compound; system; theory; remark; κ_lat(300 K) at a defect concentration of 1×10¹⁷ cm⁻³ [W/m·K]; lattice thermal conductivity at 300 K for a defect concentration of 1 × 10¹⁸ cm⁻³ [W/m·K]; phonon thermal conductivity at 300 K and a defect density of 1 × 10¹⁹ cm⁻³ [W/m·K]; κL at 300 K with 1 × 10²⁰ defects/cm³ [W/m·K]; lattice thermal conductivity at 300 K for a defect concentration of 1 × 10²¹ cm⁻³ [W/m·K]
4H-SiC; O substituting for C, 4H, hex. C site, net charge +2, excl. free-carrier scattering, orientation avg.; r2SCAN + T-matrix and Boltzmann transport; "this method missed its lab check on dopants that give free carriers; the defect's scattering is probably a little low"; 428; 420; 372; 241; 110